First-principles data

tetragonal Ta9S2 (I4/mmm) was studied in r²SCAN+rVV10, where its crystal density equals 14.67 g/cm^3, its crystal binding energy relative to isolated atoms equals 7.77 eV per atom and its N(EF) equals 0.657 per eV per atom.
trigonal CuTcO4 (P3121) was studied in r2SCAN, where its calculated band gap equals 1.22 eV.
HfZrNi2 (Pmma) was studied in r2SCAN, where its elastic shear modulus equals 40 GPa and its Young's modulus equals 110 GPa.
monoclinic AgCoP2S6 (C2) was studied in r²SCAN+rVV10, where its elastic shear modulus equals 21 GPa and its Young's modulus equals 52 GPa.
Within r²SCAN+U, cubic Rb2NaCeF6 (Fm-3m) is found to have a crystal density of 4.02 g/cm^3 and a decomposition energy (negative if stable) of 42 meV per atom.
triclinic Na2AcNiAl21O35 (P-1) was studied in r2SCAN, where its formation energy from the elements equals -3.16 eV per atom.
Within r2SCAN, tetragonal WCoNi2 (I4/mmm) is found to have a maximum on-site magnetic moment of 1.11 μ_B, a magnetic polarization J of 0.00 T, an abs(P(EF)) of 0.00 % and a magnetic energy difference ΔE = E_other − EFM (lowest-energy other order) of -42 meV per magnetic atom.
Within r2SCAN, YNiGa3Ge (I4mm) is found to have a formation energy from the elements of -0.53 eV per atom.